r2SCAN meta-GGA gives Li9MoN5 in I-4 a shear modulus of 59 GPa and a Young's modulus of 138 GPa.

r²SCAN+rVV10 predicts that La2MnN3 in Immm has a theoretical least direct gap of 0.30 eV.

HSE06 hybrid DFT gives Sr16AcBi7Sc7PaO48 in P1 a theoretical band gap of 3.28 eV.

r²SCAN+rVV10 gives defect chalcopyrite cadmium indium selenide in I-4 an energy of formation of -0.71 eV/atom.

r2SCAN meta-GGA gives Ba8Zr3Ta4O24 in R-3m a volume of 14.9 Å³/atom.

r2SCAN meta-GGA predicts that a (001)-oriented MgRuRhIrGeSi surface in Pnma has a work function of 4.45 eV.

r²SCAN+rVV10 predicts that CsLiCN2 in P4/nmm has a density of 3.39 g/cm³ and a cohesive energy of 4.60 eV/atom.

r2SCAN meta-GGA gives a (011)-oriented Li18Cd11Sn9SbHS39 surface in P1 (remark: perhaps lowered by a distortion) a surface energy of 0.49 J/m2.